Simulation summary

Formula	Space group	System	Method	Remark	Result
tetragonal Ag2 B1 K1 N2	I4/mmm	-	r²SCAN	doubtful	density of states within about 0.2 eV of the Fermi level 0.035 states/eV per atom
Pb3Zn3STe5	P3m1	-	PET-OMat-S+D3(BJ) (machine-learned potential)	-	volume 34.5 Å³ per atom
rhombohedral BaTiO3	R3m	-	r²SCAN	doubtful: it includes the strain energy of another functional's geometry	energy relative to the P4mm structure -0.79 meV/atom
rhombohedral C1 Mo1 Nb1 Si1	R3m	under biaxial strain of -1.2% in the (11-20) plane	LDA	-	density of states within about 0.2 eV of the Fermi level 0.832 states/eV per atom; mean Fermi velocity 3.510 10⁵ m/s
monoclinic Ge1 Ir3 Ni1 Si3	Pm	-	SevenNet-l3i5 (machine-learned potential)	-	volume 14.3 Å³ per atom
tetragonal Br2 O5 Sr3 V2	I4/mmm	-	MACE-MPA-0 (machine-learned potential)	doubtful: it relaxed to a cell whose proportions differ from the given one's by over 8%; without LO-TO splitting	highest zone-center phonon 485 cm⁻¹
monoclinic C2 Ge4 Si5 Sn1	Cm	-	PBE	-	lattice constant a 16.36 Å; lattice constant b 3.740 Å; lattice constant c 7.538 Å; density 4.245 g/cm³; mean distance to the nearest neighbour 2.149 Å; β of the conventional cell 103.3 °
AsPS3	C2/m	on the lattice of AsPSe3	PET-OMAD-S+D3(BJ) (machine-learned potential)	-	lowest optical phonon at the zone centre (negative if imaginary) -84.66 cm⁻¹